Simulation summary

compound & symmetry & system & functional & result \\
\hline
rhombohedral Bi$_{3}$SbTe$_{6}$ & R$\bar{3}$m & N$_{i}$ center, atomically ordered alloy & r2SCAN+rVV10 & Bader charge of the N atom (defect charge -1) -1.37 e \\
stibnite Sb2S3 & Pnma & N on S's site, on the 4c site with 3 Sb neighbours at a mean 2.75 Å & r2SCAN+rVV10 & Bader charge of the N atom (defect charge +5) -1.31 e; Bader charge of the N atom (defect charge +4) -1.36 e; Bader charge of the N atom (defect charge -1) -1.53 e \\